DFT-PBEsol run on cubic PtHfSi in F-43m, cubic finished: bulk modulus B_0 = 175 GPa
rVV10 run on Ta6Te3S in Amm2 finished: bulk modulus B_0 = 63 GPa
DFT-PBEsol run on monoclinic GeSi5 in P2/m, monoclinic finished: bulk modulus B_0 = 90 GPa
SevenNet-l3i5 (machine-learned potential) run on Mg2CdZnS4 in R3m finished: bulk modulus B_0 = 57 GPa
DFT-PBEsol run on tetragonal GaZn2La3 in P4/mmm, tetragonal finished: bulk modulus B_0 = 53 GPa
PET-MAD-S 1.6+D3(BJ) (machine-learned potential) run on tetragonal SnGa2ZnN4 in I-42m, tetragonal finished: bulk modulus B_0 = 171 GPa
DFT-PBEsol run on tetragonal Al4Mn3Fe in P4/mmm, tetragonal (remark: doubtful: it relaxed to a cell whose proportions differ from the given one's by over 8%) finished: bulk modulus B_0 = 155 GPa
PET-OMAD-S+D3(BJ) (machine-learned potential) run on GaBrI2 in Cm finished: bulk modulus B_0 = 14 GPa
PET-OMat-S (machine-learned potential) run on tetragonal AlInCuLiSe4 in I-4, tetragonal finished: bulk modulus B_0 = 45 GPa
DFT-PBEsol run on tetragonal AuLa2LiO2Te2 in P-4m2, tetragonal finished: bulk modulus B_0 = 67 GPa
DFT-HSE06 run on tetragonal TiAg4Te4 in I-42m, tetragonal finished: bulk modulus B_0 = 35 GPa
PET-OMat-S (machine-learned potential) run on hexagonal AlAu2Zn in P63/mmc, hexagonal finished: bulk modulus B_0 = 108 GPa
DFT-r2SCAN run on tetragonal SnCu2MgTe4 in I-42m, tetragonal finished: bulk modulus B_0 = 48 GPa
SevenNet-0+D3(BJ) (machine-learned potential) run on orthorhombic Y2LuN3 in Imm2, orthorhombic finished: bulk modulus B_0 = 125 GPa
PET-MAD-S 1.6 (machine-learned potential) run on orthorhombic NbTaAg2Cs4Se8 in F222, orthorhombic finished: bulk modulus B_0 = 16 GPa
DFT-r2SCAN run on trigonal Ta2SrO6 in P-31m, trigonal finished: bulk modulus B_0 = 105 GPa